Li3NbO4 [Pmn21] was studied in PBEsol (remark: doubtful), where its hole mass (harmonic mean over directions) equals 3.548 m_e.
Within r2SCAN, Rb2PbSnGeSe4 [Cm] (remark: doubtful: two programs disagree under PBEsol) is found to have a hole mass (harmonic mean over directions) of 0.518 m_e.
Within LDA, lithium zinc phosphate (LiZnPO4) [I-4, No. 82] is found to have a hole mass (harmonic mean over directions) of 2.801 m_e.
Zr2S3Se [C2/m, No. 12] was studied in r²SCAN+rVV10, where its hole mass (harmonic mean over directions) equals 0.358 m_e.
Rb2K2HClBr2 [P2/m] was studied in r2SCAN (remark: doubtful), where its hole mass (harmonic mean over directions) equals 4.309 m_e.
AlSe [Cmcm] was studied in rev-vdW-DF2, where its hole mass (harmonic mean over directions) equals 0.400 m_e.
Within LDA, BeZnCuGaS4 [I-4, No. 82] is found to have a hole mass (harmonic mean over directions) of 0.509 m_e.
Within LDA+U, a sheet of NiCO5 [P1, No. 1] (1 layer) (remark: doubtful: the run may have ended in a false, metastable or unconverged electronic or spin state) is found to have a hole mass (harmonic mean over directions) of 2.130 m_e and a largest spin moment on one atom of 1.504 μB.
Within rev-vdW-DF2, InGa5TeSeS4 [Cm, No. 8] is found to have a hole mass (harmonic mean over directions) of 0.302 m_e and an energy of mixing from InGa5TeSe5 and InGa5TeS5 in the Cm structure of -2.833 meV/atom.
Mg2Cd4Te3Se3 [P1, No. 1] was studied in PBEsol, where its hole mass (harmonic mean over directions) equals 0.252 m_e and its energy of mixing from MgCd2Te3 and MgCd2Se3 in the Cc structure equals 8.593 meV/atom.
Within r2SCAN, MgZn4CdHg4Se4Te6 [P1] is found to have a hole mass (harmonic mean over directions) of 0.198 m_e and an energy of mixing from Zn2CdHg2Se2Te3 and MgZn2Hg2Se2Te3 in the P1 structure of -2.669 meV/atom.
A sheet of LiTlCl4 [C2/m, No. 12] (3 layers) was studied in HISS (remark: doubtful), where its hole mass (harmonic mean over directions) equals 1.375 m_e.
Ga2Al3As5 [Cm, No. 8] was studied in PBEsol, where its hole mass (harmonic mean over directions) equals 0.173 m_e.
Within OFR2, InGa4P5 [I-4m2, No. 119] is found to have a hole mass (harmonic mean over directions) of 0.217 m_e.
Sr3Ca3HfO8 [C2/m] was studied in LDA (remark: doubtful), where its hole mass (harmonic mean over directions) equals 1.164 m_e.
Within PBEsol, Cd2MgHg3Zn2S8 [C2, No. 5] is found to have a hole mass (harmonic mean over directions) of 0.236 m_e and an energy of mixing from CdHg2ZnS4 and CdMg2ZnS4 in the C2 structure of -0.117 meV/atom.